Calculated properties

[transition-state theory on HSE06-D3(BJ)//r²SCAN+rVV10] bare silicon (001) wafer surface, 2×1 reconstructed, reaction PH3(g) → PH2* + H* (dissociative adsorption) at the two atoms of one dimer (bare Si and bare Si), 2.36 nm² cell (remark: r2SCAN+rVV10 missed its lab check on barriers): log10 k (s⁻¹) for barrier crossing from the adsorbed state, 400 °C = 7.1, log10 k (s⁻¹) for barrier crossing from the adsorbed state, 600 °C = 8.4, log10 k (s⁻¹) for barrier crossing from the adsorbed state, 800 °C = 9.2, log10 k (s⁻¹) for barrier crossing from the adsorbed state, 1000 °C = 9.7
[transition-state theory on HSE06-D3(BJ)//r²SCAN+rVV10 with a ωB97M-V cluster correction] otherwise H-covered Si(110), reaction Cl* + H* → HCl(g) (recombinative desorption) at two bonded surface atoms (Si-Cl and Ge-H), 1.25 nm² cell (remark: r2SCAN+rVV10 missed its lab check on barriers; the products lie above the transition state): log10 of the rate constant in s⁻¹ at 400 °C = -5.3, log10 of the rate constant in s⁻¹ at 600 °C = -1.0, log10 of the rate constant in s⁻¹ at 800 °C = 1.7, log10 of the rate constant in s⁻¹ at 1000 °C = 3.6
[transition-state theory on rev-vdW-DF2//r²SCAN+rVV10] α-cristobalite SiO2(101) slab with 4.9 surface NH2 sites per nm², reaction N-H* + InMe3 → N-InMe2* + CH4 (first ligand exchange), 1.63 nm² cell (remark: r2SCAN+rVV10 missed its lab check on barriers; the surface is metastable, as it has a lower form): log10 k for the surface reaction of the adsorbed reactant (k in s⁻¹, 100 °C) = -2.6, log10 k for the surface reaction of the adsorbed reactant (k in s⁻¹, 200 °C) = 0.7, log10 k for the surface reaction of the adsorbed reactant (k in s⁻¹, 300 °C) = 2.8, log10 k for the surface reaction of the adsorbed reactant (k in s⁻¹, 400 °C) = 4.3